Q: What does HSE06 give for Sn2Pt2S7Te (space group Cm, No. 8) (applied [001]–[010] shear of +3.6%)?
A: The theoretical Eg is 1.15 eV.

Q: What does HSE06 give for KInCl3 (space group R3) (+0.5% biaxial strain in the (0001) plane)?
A: The theoretical Eg is 3.05 eV.

Task: estimate the HSE06+D3(BJ) result for the gallium selenide GaSe (space group P63/mmc, No. 194).
Answer: theoretical Eg 0.00 eV
In experiments on GaSe (ε), the band gap is 2.0 eV (298 K, direct).

Q: What does HSE12s give for the Ti-Pd compound Ti3Pd5 (space group P4/mmm, No. 123) (biaxial ε∥ = -1.6%, (110) plane)?
A: The theoretical Eg is 0.00 eV.

Task: estimate the HSEsol result for the Ta-Cu-Ni compound Ta4Cu2Ni (space group Cmmm, No. 65).
Answer: theoretical Eg 0.00 eV

Q: What does r2SCAN-L give for the barium palladium germanide BaPdGe3 (space group I4mm, No. 107) (at p = 1 GPa)?
A: The theoretical Eg is 0.00 eV.

Task: estimate the LDA result for the Ru-Al compound RuAl5 (space group P-62m, No. 189).
Answer: theoretical Eg 0.00 eV

Task: estimate the MVS result for SrCoF6 (space group R-3m) (+2.25% uniaxial strain along [1-100]).
Answer: theoretical Eg 0.53 eV

Q: What does r2SCAN give for the lutetium gold germanide LuAuGe (space group P63mc, No. 186) (uniaxially strained by -1% along [1-100])?
A: The theoretical Eg is 0.00 eV.

Task: estimate the rMS-RPBEl result for Ga2O3 (space group R-3) (at 3 GPa).
Answer: theoretical Eg 2.93 eV
Measurements on Ga2O3 (C2/m) at ambient pressure find a band gap of 4.9 eV (direct).

Task: estimate the PBE0 result for Ba3MgN2O (space group P4/mmm, No. 123).
Answer: theoretical Eg 1.46 eV

Task: estimate the PBEsol result for the V-Pd compound VPd (space group Pmma, No. 51) (uniaxially strained by -0.75% along [100]).
Answer: theoretical Eg 0.00 eV